| crystal | system | functional | remark | ¹⁷O quadrupole coupling constant (C_Q) [MHz] | quadrupolar asymmetry parameter η_Q |
|---|---|---|---|---|---|
| InGaZnO₄ in the amorphous state | O atom (bonded to 3 In and 1 Zn; 3.24 Å from the defect) at an O vacancy (charge 0; the missing O was bonded to 1 In, 1 Ga and 2 Zn; nearest metals In at 1.7 Å, Zn at 1.9 Å, Zn at 2.1 Å, Ga at 2.6 Å and In at 3.3 Å) | DFT-r2SCAN | such values missed their lab check; a learned potential made the glass | -2.04 | 0.64 |